Calculated properties

rev-vdW-DF2 predicts that SnGe3Se3Te (Pm) has a hole effective mass mh* harmonically averaged over directions of 0.312 mₑ.

PW91 gives Au2In3Bi (R3m) a density of electronic states g(E) within roughly 0.2 eV on either side of the Fermi level of 0.390 states/eV per atom.

PET-OMat-S (machine-learned potential) gives Ru2Ni (P-3m1) a formation energy per atom of 0.15 eV/atom.

GGA-PBE gives Cd6SSe5 (C2/m) a formation energy per atom of -0.47 eV/atom.

r2SCAN meta-GGA gives Hf3ZrO8 (P1) (+3% shear strain between [010] and [001]) (remark: doubtful) a hole effective mass mh* harmonically averaged over directions of 2.599 mₑ.

GGA-PBE gives HfTi3O8 (P-4m2) (+4.5% shear strain between [110] and [001]) (remark: doubtful: the cells may differ in a second way, such as a distortion that only some of them made, so their differences needn't come from the stated change) a mean nearest-neighbor separation of 1.949 angstrom, a shortest bond length from Ti to its first coordination sphere of 1.892 angstrom and a longest Ti bond length in the first coordination shell of 2.062 angstrom.

GGA-PBEsol predicts that Mn2ZnAl (P4/mmm) (-1.6% uniaxial strain parallel to [001]) has an average Poisson strain of 0.570 %.

r2SCAN meta-GGA predicts that Ti6AgAu (I4/mmm) (remark: doubtful) has an atomic volume of 17.0 Å³/atom.

PET-OMAD-S (machine-learned potential) predicts that W2Ag (Fmmm) (-1.5% uniaxial strain parallel to [100]) has a strain-induced change in total energy of 2.104 meV/atom and a uniaxial stress σ (positive in tension) of -2.825 GPa.

rev-vdW-DF2 gives Ge2Bi2Te5 (R3m) (+1% biaxial strain in the (0001) plane) an atomic volume of 32.2 Å³/atom.

GGA-PBEsol gives SrIrCd4 (Pmma) a formation energy per atom of -0.15 eV/atom.

HSE06@PBE gives ZrSe2 (P42/nmc) a calculated electronic band gap of 1.42 eV. Experimentally, ZrSe2 (phase not stated) has a band gap of 1.2 eV (single crystal, 298 K, indirect, E perpendicular to c, optical transmission).

PET-OMAD-S (machine-learned potential) predicts that ZrWO5 (Amm2) has a min. optical phonon freq. at Γ (imag. as negative) of -117.9 cm^-1.

GGA-PBE predicts that Ca3SiO (Pm-3m) has a calculated density of 2.600 g/cc, a mean nearest-neighbor separation of 2.554 angstrom, a cell parameter a of 4.717 angstrom and an average distance from the Ca site to its 2 nearest neighbors of 2.358 angstrom.

GGA-PBEsol gives Ti2CoNi3Si6 (Amm2) (+1% uniaxial strain along [001]) a longest Ni bond length in the first coordination shell of 2.461 angstrom and an average Poisson strain of -0.388 %.

DFT-LDA predicts that Ni3Sn2Sb2 (Cm) (+2% biaxial strain in the (001) plane, other dimensions held) has a mean nearest-neighbor separation of 2.579 angstrom, a shortest bond length from Sn to its first coordination sphere of 2.538 angstrom and a longest Sn bond length in the first coordination shell of 3.001 angstrom.